Calculated properties

At the DFT (PBEsol) level, Zr4CuAuSe8 in F-43m (remark: doubtful) shows a density of states within about 0.4 eV of the Fermi energy of 0.394 states/eV per atom.
At the DFT (PBEsol) level, the point defect C_N (next to 1 Ti and 5 Zr) in Zr2Ti3N5 in I4/mmm, #139 (10% C doping) shows a density of states within about 0.4 eV of the Fermi energy of 0.386 states/eV per atom.
According to DFT (r2SCAN), the point defect Al_Ge in IrPdGe in P4/nmm, #129 (substituted fraction x = 1/8) has a density of states within about 0.4 eV of the Fermi energy of 0.624 states/eV per atom.
At the DFT (PBE) level, AlB3P2Sb2 in Pm, #6 shows a density of states within about 0.4 eV of the Fermi energy of 0.275 states/eV per atom.
According to DFT (r2SCAN), BaTaO3 in Pm-3m, #221 has a density of states within about 0.4 eV of the Fermi energy of 0.232 states/eV per atom and a maximum zone-centre vibrational frequency of the computational cell of 707.9 1/cm.
At the DFT (PBE) level, RuRh2 in P-3m1 shows a density of states within about 0.4 eV of the Fermi energy of 1.101 states/eV per atom.
According to vdW-DF, Ga substituting for Si (site 3 of 4) in HfTiSi4 in Amm2 (5% Ga) has a density of states within about 0.4 eV of the Fermi energy of 0.257 states/eV per atom.
According to r2SCAN+rVV10, the point defect V_Se⁰ (next to 3 Ta) in TaMoSe4 in P-6m2, #187 (periodic cell with 24 atoms) (remark: doubtful) has a density of states within about 0.4 eV of the Fermi energy of 0.311 states/eV per atom.
According to DFT (PBEsol), the point defect H_i⁰ in Ge2SiC in Pmn21, #31 (periodic cell with 32 atoms) has a density of states within about 0.4 eV of the Fermi energy of 0.249 states/eV per atom.
According to DFT (PBE), purple plague (AuAl2) in Fm-3m has a density of states within about 0.4 eV of the Fermi energy of 0.295 states/eV per atom.
According to DFT (PBEsol), the point defect V_Cd⁰ in Li2AuCd in Fm-3m, #225 (periodic cell with 32 atoms) has a density of states within about 0.4 eV of the Fermi energy of 0.303 states/eV per atom.
According to PBE+D3(BJ), HfSnSe4 in P2/m, #10 has a density of states within about 0.4 eV of the Fermi energy of 0.225 states/eV per atom, a Voigt–Reuss–Hill shear modulus of 17.85 GPa, an aggregate Young's modulus Y (VRH) of 45.81 GPa and a mixing energy relative to SnSe2 and HfSe2 in the P-3m1 structure of 55.27 meV per atom.
According to DFT (r2SCAN), the point defect V_Th⁰ in ThSi in P63/mmc, #194 (periodic cell with 32 atoms) has a density of states within about 0.4 eV of the Fermi energy of 0.765 states/eV per atom.
At the PBE+D3(BJ) level, the point defect Bi_Te⁰ (site 2 of 6) in BiSb3Te6 in Cm, #8 (periodic cell with 30 atoms) (remark: doubtful: the average over energy may be far from the value at the Fermi level itself, and can even change the other way) shows a density of states within about 0.4 eV of the Fermi energy of 0.246 states/eV per atom.
At the rVV10 level, the point defect S_Se in pyrite-type PdSe2 (substituted fraction x = 1/16) shows a density of states within about 0.4 eV of the Fermi energy of 0.573 states/eV per atom.
At the DFT (r2SCAN) level, Al substituting for Pb in PbGe11 in P3m1 (1 in 4) shows a density of states within about 0.4 eV of the Fermi energy of 0.068 states/eV per atom.
At the DFT (PBE) level, TiCoPt2Al2 in Amm2, #38 shows a density of states within about 0.4 eV of the Fermi energy of 0.674 states/eV per atom, a spin polarization P close to the Fermi level of 1.70 % and a maximum site-projected spin moment of 0.155 μB.
At the DFT (PBEsol) level, LaFe4Sb12 in Im-3, #204 (remark: doubtful) shows a density of states within about 0.4 eV of the Fermi energy of 0.357 states/eV per atom and a spin polarization P close to the Fermi level of -33.09 %.
At the DFT (PBE) level, the point defect Ta_Ti in TiAlAs in Fdd2, #43 (biaxially strained by +2.4% in the ordered crystal's own (001) plane, 1 out of 8) shows a density of states within about 0.4 eV of the Fermi energy of 0.348 states/eV per atom.
According to AM05, Zr2AlRu3 in P-3m1, #164 has a density of states within about 0.4 eV of the Fermi energy of 0.380 states/eV per atom.
According to DFT (PBEsol), the point defect Ba_Sr in SrZrB4C4 in P4/m, #83 (substituted fraction x = 1/4) has a density of states within about 0.4 eV of the Fermi energy of 0.119 states/eV per atom.
At the DFT (PBE) level, Ti8C5 in R-3m, #166 shows a density of states within about 0.4 eV of the Fermi energy of 0.501 states/eV per atom.
According to DFT (PBEsol), VPd3Ni2SiGe2 in Pm has a density of states within about 0.4 eV of the Fermi energy of 0.692 states/eV per atom, a spin polarization P close to the Fermi level of -1.88 %, a maximum site-projected spin moment of 1.002 μB and a mixing energy relative to VPd3Ni2Si3 and VPd3Ni2Ge3 in the Amm2 structure of -0.931 meV per atom.
At the GFN1-xTB (tight binding) level, Si4C3Ge in Pmm2, #25 shows a density of states within about 0.4 eV of the Fermi energy of 0.113 states/eV per atom.
According to LAK, the point defect W_Nb in NbSnS3Se in P3m1, #156 (substituted fraction x = 1/4) has a density of states within about 0.4 eV of the Fermi energy of 0.222 states/eV per atom.
According to DFT (PBE), In substituting for Au in Au2CuSn3 in R-3c (12.5% In) has a density of states within about 0.4 eV of the Fermi energy of 0.358 states/eV per atom.
At the PW91 level, InAlB2P4 in R3m, #160 (remark: doubtful: the average over energy may be far from the value at the Fermi level itself, and can even change the other way) shows a density of states within about 0.4 eV of the Fermi energy of 0.079 states/eV per atom.
At the DFT (r2SCAN) level, the point defect V_Sb⁰ in CuAl2-type CrSb2 (periodic cell with 24 atoms) shows a density of states within about 0.4 eV of the Fermi energy of 0.569 states/eV per atom, a spin polarization P close to the Fermi level of 8.47 %, a total magnetic moment per cell of 22.34 μB and a maximum site-projected spin moment of 3.134 μB.
According to DFT (r2SCAN), Ta3Nb3C5N in C2 has a density of states within about 0.4 eV of the Fermi energy of 0.472 states/eV per atom.
At the rVV10 level, the point defect V_Te⁰ (site 2 of 6) in Ge3Bi2Te6 in Cm, #8 (periodic cell with 33 atoms) shows a density of states within about 0.4 eV of the Fermi energy of 0.355 states/eV per atom.
According to GFN1-xTB (tight binding), the point defect Ta_Nb (next to 6 S) in NbSSe in P-6m2, #187 (substituted fraction x = 1/8) has a density of states within about 0.4 eV of the Fermi energy of 1.000 states/eV per atom.
At the DFT (LDA) level, the point defect B_O (4-fold site) in KNb4O5F in P4/mmm, #123 (10% B doping) shows a density of states within about 0.4 eV of the Fermi energy of 0.363 states/eV per atom.